Simulation summary

Pd₄Cu₅ in No. 139 by GGA-PBEsol -> formation energy -0.07 eV per atom
In₄Bi in No. 12 by BLYP (remark: doubtful: it includes the strain energy of another functional's geometry) -> formation energy 0.14 eV per atom
NbCu₂ in No. 71 by revTPSS (remark: doubtful: it includes the strain energy of another functional's geometry) -> formation energy 0.15 eV per atom
Cu5Zn2Al in I4/mmm by DFT-LDA -> formation energy -0.15 eV per atom
Ca₂Ir₄ZnGe₃ in No. 115 by r²SCAN -> formation energy -0.66 eV per atom
BaSrCa₂Sb₂O in No. 107 by r²SCAN -> formation energy -1.90 eV per atom
NbLi₇ in No. 225 by GGA-PBEsol -> formation energy 0.45 eV per atom
BaSrGa₂F₁₀ in No. 44 by GGA-PBEsol -> formation energy -3.06 eV per atom
yttrium arsenate in No. 14 by vdW-DF-cx (remark: doubtful: it includes the strain energy of another functional's geometry) -> formation energy -2.23 eV per atom
C17H15NO4 in P1 by DFT-LDA (remark: doubtful: it includes the strain energy of another functional's geometry) -> formation energy -0.18 eV per atom
Na₂NiS₂ in No. 72 by optB88-vdW (remark: not the ground state; doubtful: it includes the strain energy of another functional's geometry) -> formation energy -0.88 eV per atom
Eu₂In₆Cd in No. 164 by GGA-PBEsol -> formation energy -0.37 eV per atom
Zr₂VSSe₅ in No. 156 by r2SCAN+D3(BJ) -> formation energy -1.31 eV per atom
Hf₂Ti₂Ge₃ in No. 12 by GGA-PBEsol -> formation energy -0.53 eV per atom
BaSrAgAs in No. 216 by HSE -> formation energy -0.78 eV per atom
Y₃Sc₃AsTe₅ in No. 8 by PET-MAD-S 1.6 (machine-learned potential) -> formation energy -1.51 eV per atom
Mg₃La₃Pt₂Ag in No. 189 by SCAN (remark: doubtful: it includes the strain energy of another functional's geometry) -> formation energy -0.85 eV per atom
CsGeO₆I in No. 149 by r²SCAN (remark: doubtful: two programs disagree under PBEsol) -> formation energy -1.24 eV per atom
Ga₅N₂Sb₃ in No. 8 by GGA-PBEsol -> formation energy 0.04 eV per atom
Li2CdSnS4 in I-42m by vdW-DF3-opt2 -> formation energy -0.97 eV per atom
PbSr₄O₅ in No. 12 by GGA-PBEsol -> formation energy -2.49 eV per atom
HfFeGa₂ in No. 63 by r2SCAN+rVV10 (remark: doubtful: it includes the strain energy of another functional's geometry) -> formation energy -0.33 eV per atom
BaAl₄O₇ in No. 15 by r2SCAN-L (remark: doubtful: it includes the strain energy of another functional's geometry) -> formation energy -3.23 eV per atom
Sr₂Rh₄NiP₃ in No. 115 by GGA-PBEsol -> formation energy -0.79 eV per atom
CsCoO2 in Fd-3m by DFT-LDA (remark: doubtful: it includes the strain energy of another functional's geometry) -> formation energy -1.35 eV per atom
Mg₄La₄BiP₃O₂ in No. 38 by optB86b-vdW (remark: doubtful: it includes the strain energy of another functional's geometry) -> formation energy -1.53 eV per atom
Sn₃Si₅ in No. 25 by GGA-PBEsol -> formation energy 0.14 eV per atom
SrNiTeO₆ in No. 149 by MS1 -> formation energy -1.66 eV per atom
Sr₄In₂Hg₆Sn₃Ge₅ in No. 42 by MS1 (remark: doubtful: it includes the strain energy of another functional's geometry) -> formation energy -0.36 eV per atom
carbon disulfide in No. 194 by rVV10 -> formation energy 1.63 eV per atom
ScTa₂Sn₄ in No. 139 by r²SCAN -> formation energy 0.10 eV per atom
Rb₂NbBr₂I₄ in No. 12 by SevenNet-0 (machine-learned potential) -> formation energy -1.23 eV per atom